Calculated properties

Q: What does DFT-PBEsol give for orthorhombic scandium manganese carbide (Sc3MnC3) in Cmcm?
A: The Debye temperature ΘD from the average sound velocity is 624.7 K.

Task: estimate the PET-OMat-S (machine-learned potential) result for VFe5S8 in Pm.
Answer: Debye temperature ΘD from the average sound velocity 347.8 K

Q: What does DFT-PBEsol give for hexagonal niobium platinum germanide (NbPtGe) in P-6m2?
A: The Debye temperature ΘD from the average sound velocity is 310.6 K.

Q: What does MACE-MPA-0 (machine-learned potential) give for KRb4AuO2Te in P4/mmm?
A: The Debye temperature ΘD from the average sound velocity is 167.8 K.

Q: What does DFT-PBEsol give for orthorhombic intermetallic Zr2Zn3 in Cmcm?
A: The Debye temperature ΘD from the average sound velocity is 324.0 K.

Task: estimate the DFT-PBEsol result for Rh4NiZn in C2/m.
Answer: Debye temperature ΘD from the average sound velocity 432.8 K

Q: What does DFT-PBEsol give for monoclinic Al2K2SeSTe2 in C2?
A: The Debye temperature ΘD from the average sound velocity is 179.8 K.

Task: estimate the DFT-PBEsol result for orthorhombic yttrium manganese silicide (YMn4Si2) in Cmmm.
Answer: Debye temperature ΘD from the average sound velocity 623.0 K

Q: What does hybrid DFT (HSE06) give for BaSrNiF6 in P3m1?
A: The Debye temperature ΘD from the average sound velocity is 311.4 K.

Task: estimate the DFT (r2SCAN) result for Na2TiNi2S4 in C2/m.
Answer: Debye temperature ΘD from the average sound velocity 364.0 K

Q: What does PET-OMAD-S (machine-learned potential) give for InAl4As3Sb2 in Imm2?
A: The Debye temperature ΘD from the average sound velocity is 287.7 K.

Q: What does DFT (LDA) give for monoclinic intermetallic VZn2CdGa3 in C2/m?
A: The Debye temperature ΘD from the average sound velocity is 384.1 K.

Q: What does hybrid DFT (HSE06) give for Rb2CaZn2Se2S2 in Cm?
A: The Debye temperature ΘD from the average sound velocity is 227.2 K.

Task: estimate the DFT (LDA) result for WNi2Cu in P4/mmm.
Answer: Debye temperature ΘD from the average sound velocity 417.7 K

Q: What does DFT-PBEsol give for tetragonal intermetallic MgNbZn2 in P4/mmm?
A: The Debye temperature ΘD from the average sound velocity is 381.0 K.

Task: estimate the DFT-PBEsol result for orthorhombic intermetallic Pt2CuAl in Pmmm.
Answer: Debye temperature ΘD from the average sound velocity 331.1 K

Task: estimate the hybrid DFT (HSE06) result for CsRbH2Br2Cl2 in C2.
Answer: Debye temperature ΘD from the average sound velocity 129.1 K

Q: What does DFT-PBEsol give for ZnSi2O5 in Cmcm?
A: The Debye temperature ΘD from the average sound velocity is 646.7 K.

Task: estimate the DFT-PBEsol result for MgZnIn in P-6m2.
Answer: Debye temperature ΘD from the average sound velocity 136.1 K

Task: estimate the PET-MAD-S 1.6 (machine-learned potential) result for monoclinic indium zirconium nitride (InZr5N4) in C2/m.
Answer: Debye temperature ΘD from the average sound velocity 438.0 K

Task: estimate the PET-OMat-S+D3(BJ) (machine-learned potential) result for tetragonal intermetallic Ti2Au2AlTl in P-4m2.
Answer: Debye temperature ΘD from the average sound velocity 267.0 K

Q: What does DFT-PBEsol give for monoclinic scandium hafnium zirconium nitride (ScHf2Zr3N6) in C2/m?
A: The Debye temperature ΘD from the average sound velocity is 624.0 K.

Q: What does DFT-PBEsol give for orthorhombic lanthanum rhodium silicide (LaRhSi2) in Cmcm?
A: The Debye temperature ΘD from the average sound velocity is 357.0 K.

Task: estimate the DFT-PBEsol result for monoclinic calcium yttrium hafnium arsenide (Ca3YHf2As6) in C2/m.
Answer: Debye temperature ΘD from the average sound velocity 302.4 K

Task: estimate the SevenNet-l3i5 (machine-learned potential) result for Ge2Si2C in Imm2 (remark: doubtful: it relaxed to a cell whose proportions differ from the given one's by over 8%).
Answer: Debye temperature ΘD from the average sound velocity 394.5 K

Task: estimate the DFT-PBEsol result for orthorhombic intermetallic Sc3Rh in Pnma.
Answer: Debye temperature ΘD from the average sound velocity 278.2 K

Task: estimate the MACE-MPA-0+D3(BJ) (machine-learned potential) result for monoclinic potassium zirconium oxide (KZrO3) in C2/m.
Answer: Debye temperature ΘD from the average sound velocity 429.3 K

Task: estimate the PET-MAD-S 1.6 (machine-learned potential) result for orthorhombic vanadium aluminum boride (V4AlB5) in Amm2.
Answer: Debye temperature ΘD from the average sound velocity 875.0 K

Task: estimate the SevenNet-l3i5 (machine-learned potential) result for tetragonal ZrGeO4 in P4/nbm.
Answer: Debye temperature ΘD from the average sound velocity 529.6 K

Q: What does DFT-PBEsol give for rhombohedral barium rhodium antimonide (BaRh2Sb) in R-3m?
A: The Debye temperature ΘD from the average sound velocity is 209.1 K.

Task: estimate the PET-MAD-S 1.6 (machine-learned potential) result for rhombohedral AgCu3Ge4P4S4 in R3m.
Answer: Debye temperature ΘD from the average sound velocity 332.3 K

Task: estimate the DFT-PBEsol result for trigonal TiSiC2 in P3m1.
Answer: Debye temperature ΘD from the average sound velocity 682.9 K